DFT results

Formula  System  Functional  Remark  Result
N at an interstitial site near the interface between (001)-oriented silicon and its SiO2 overlayer in model 2  1.3 Å into the Si from interface 1, bonded to 3 Si at charge +1, bonded to 3 Si at charge -1  hybrid DFT (HSE06)  one site in one model; includes a wider rearrangement of the stack; the defect moves or rebonds away from this site; this method missed its lab check  energy of the +1/-1 charge transition level above the valence-band maximum of silicon 0.83 eV; energy from the +1/-1 defect level up to the conduction band minimum of silicon 0.30 eV; thermodynamic charge-state transition energy (+1/-1) measured from the valence band top of amorphous SiO2 4.59 eV; EC − Et (+1/-1, a-SiO2) 2.88 eV
H interstitial near the interfaces of a Hf0.5Zr0.5O2/SiO2/Si(001) gate stack  3.1 Å into the amorphous Hf0.5Zr0.5O2 from interface 2, the first interface of SiO2 with Hf0.5Zr0.5O2, bonded to 1 O at charge +1, bonded to 2 Hf + 1 Zr at charge -1  DFT (r2SCAN)  one site in one model; a metastable level in HSE06; the H stays a proton, with its electrons on the stack's own atoms; the same calculation in HSE06 missed its lab check  energy of the 0/-1 charge transition level above the valence-band maximum of silicon 0.28 eV
F-decorated N vacancy close to the interface of Si3N4 on Si(001)  3.7 Å into the amorphous Si3N4 from interface 1  HISS  one site in one model; a metastable level in HSE06; the same calculation in HSE06 missed its lab check  energy of the +2/+1 charge transition level above the valence-band maximum of silicon 1.29 eV
O interstitial near the interfaces of a ZrO2/SiO2/Si(001) gate stack  0.9 Å into the amorphous SiO2 from interface 1, the upper (001) face of Si against SiO2, bonded to 2 Si at charge +1, bonded to 2 Si at charge -2  TASK  one site in one model; one charge is only metastable; its rebonding leaves an atom further out short of a bond; the defect moves or rebonds away from this site; not converged with the cell's size; its depth differs with its charge; the same calculation in HSE06 missed its lab check  energy of the +1/-2 charge transition level above the valence-band maximum of silicon -0.35 eV; energy of the -1/-2 charge transition level above the valence-band maximum of silicon -1.55 eV
Si vacancy near the Si4O5N2/Si(001) interface  5.1 Å into the Si from interface 1, at a site bonded to 4 Si  HISS  one site in one model; one charge is only metastable; the same calculation in HSE06 missed its lab check  energy of the -1/-2 charge transition level above the valence-band maximum of silicon 1.59 eV
H_i in the interfacial region of HfO2 on Si(001)  0.7 Å into the amorphous HfO2 from interface 1, the upper (001) face of Si against HfO2, bonded to 1 O at charge +1, bonded to 1 Hf + 1 Si at charge -1  hybrid DFT (HSE06)  one site in one model; one charge is only metastable; its rebonding leaves an atom further out short of a bond; its depth differs with its charge; this method missed its lab check  energy of the +1/0 charge transition level above the valence-band maximum of silicon 2.65 eV; energy from the +1/0 defect level up to the conduction band minimum of silicon -1.52 eV; thermodynamic charge-state transition energy (+1/0) measured from the valence band top of amorphous HfO2 4.84 eV; EC − Et (+1/0, a-HfO2) 0.71 eV
S at an O vacancy near the interface of a HfO2/SiO2 stack on Si(001)  0.1 Å into the amorphous SiO2 from interface 1, the upper (001) face of Si against SiO2  DFT (r2SCAN)  one site in one model; one charge is only metastable; the defect moves or rebonds away from this site; includes a wider rearrangement of the stack; the same calculation in HSE06 missed its lab check  energy of the +2/0 charge transition level above the valence-band maximum of silicon -1.30 eV; energy of the +1/0 charge transition level above the valence-band maximum of silicon -2.63 eV
B≡Si3 in place of •Si≡Si3 near the (001) Si/Al2O3 interface  0.9 Å into the Si from interface 1, the upper (001) face of Si against Al2O3  HISS  one site in one model; one charge is only metastable; the same calculation in HSE06 missed its lab check  energy of the -1/-2 charge transition level above the valence-band maximum of silicon 1.90 eV
Si vacancy near the Si2N2O/Si(001) interface  3.5 Å into the Si from interface 1, at a site bonded to 4 Si  TASK  one site in one model; one charge is only metastable; a nearby site is lower; a lower state of another sort isn't counted; a broken-symmetry spin state; the same calculation in HSE06 missed its lab check  energy of the +2/+1 charge transition level above the valence-band maximum of silicon -0.61 eV
Au on Si's site near the interface of pseudomorphic Si0.75Ge0.25 on Si(001)  2.1 Å into the Si0.75Ge0.25 from interface 1, at a site bonded to 4 Si  hybrid DFT (HSE06)  one site in one model  energy of the 0/-1 charge transition level above the valence-band maximum of silicon 0.62 eV; energy from the 0/-1 defect level up to the conduction band minimum of silicon 0.51 eV